{"compound": "F-modified Si(100) (13.5 F nm⁻² added to the bare p(2×2) buckled-dimer reconstruction)", "system": "one impact of a neutral 25 eV Ne atom, incidence along the normal, impact parameter b = 1.30 Å to F at height 0.8 Å above the top and b = 1.50 Å to F at height 0.6 Å above the top, aimed 0.1 Å from the highest Si atom, slab at 0 K, at maximum projectile force", "method": "r2SCAN", "remark": "not checked against measurements; one trajectory, not a mean", "potential energy (relative to the slab at rest and the projectile far away) [eV]": 15.31}